First-principles data

When triclinic C16H8N2 (space group P-1, No. 2) is calculated with r2SCANh, the calculated bandgap energy is 2.2 eV.